formula; symmetry; method; result
TaNb5C4; C2/m; r²SCAN; "absorption cross section per unit volume of a small sphere in water from 400 to 700 nm 12 μm²/μm³; absorption cross section per unit volume of a small sphere in water from 700 to 1350 nm 4.4 μm²/μm³"
Y2CaO4; Cmcm, orthorhombic; r²SCAN shifted to the HSE06 gap; "n (E ∥ a, λ = 589 nm) 1.96; refractive index along the b axis at 589 nm 1.95; real part of the refractive index for E ∥ c at 589 nm 1.89"
Au5Ge2; C2/c, monoclinic; r²SCAN; "average Bader volume of Au 20.4 Å3; average Bader volume of Ge 15.5 Å3"
Pt3Co4; I4/mmm, tetragonal; r²SCAN; net magnetization 1.25 μB per atom